Simulation summary

Y3Cu6Ga5 (Immm, #71) was studied in DFT-r2SCAN, where its elastic constant (C44) equals 47.3 GPa, its elastic constant (C55) equals 55.7 GPa and its elastic constant (C66) equals 54.9 GPa.
Within DFT-r2SCAN, Ag2CdSiSeS3 (Cm, #8) is found to have an elastic constant (C44) of 21.6 GPa, an elastic constant (C55) of 17.5 GPa, an elastic constant (C66) of 10.6 GPa, an elastic constant (C15) of 0.0 GPa, an elastic constant (C25) of 1.3 GPa and an elastic constant (C35) of 1.4 GPa.
ZrRuZn2 (Pmmn) was studied in DFT-r2SCAN (remark: elastically unstable), where its elastic constant (C44) equals -20.4 GPa, its elastic constant (C55) equals 29.4 GPa and its elastic constant (C66) equals 16.3 GPa.
GeAsP (C2, #5) was studied in r²SCAN+rVV10, where its elastic constant (C46) equals -12.0 GPa.
C13H32Br2N2O2 (P1, #1) was studied in r²SCAN+rVV10, where its elastic constant (C11) equals 17.5 GPa, its elastic constant (C12) equals 8.7 GPa, its elastic constant (C13) equals 11.2 GPa, its elastic constant (C22) equals 15.5 GPa, its elastic constant (C23) equals 5.6 GPa and its elastic constant (C33) equals 23.5 GPa.
Within DFT-r2SCAN, ZrTi2Nb (P4/mmm, #123) is found to have an elastic constant (C11) of 158 GPa, an elastic constant (C12) of 78.2 GPa, an elastic constant (C13) of 88.5 GPa, an elastic constant (C33) of 141 GPa, an elastic constant (C44) of 27.2 GPa and an elastic constant (C66) of 36.1 GPa.
Within DFT-r2SCAN, PdAu5 (Cmmm, #65) is found to have an elastic constant (C11) of 179 GPa, an elastic constant (C12) of 149 GPa, an elastic constant (C13) of 141 GPa, an elastic constant (C22) of 177 GPa, an elastic constant (C23) of 153 GPa and an elastic constant (C33) of 182 GPa.
Within DFT-r2SCAN, MgSb2O2(PO4)2 (P1, #1) is found to have an elastic constant (C11) of 132 GPa, an elastic constant (C12) of 47.2 GPa, an elastic constant (C13) of 26.4 GPa, an elastic constant (C22) of 123 GPa, an elastic constant (C23) of 40.0 GPa and an elastic constant (C33) of 63.4 GPa.